Simulation summary

At the PET-OMAD-S (machine-learned potential) level, Ti2VHfN4 (space group #139) (remark: not the ground state) shows a c44 of 107.8 GPa, a Poisson's ratio (Hill) of 0.263, a longitudinal sound velocity vl (polycrystalline) of 7.503 km s⁻¹, a polycrystalline shear wave velocity of 4.255 km s⁻¹ and a Debye temperature (elastic) of 661.1 K.
At the PBEsol level, Si2SeS2 (space group #9) shows a calculated lowest direct band-gap energy E_dir of 2.005 eV.
At the HSE06 level, Cs2RbOCl (space group #127) shows a calculated Eg of 1.71 eV.
At the rMS-RPBEl level, Ga4Rh3Ru (space group #123) shows a heat of formation of -0.66 eV/atom.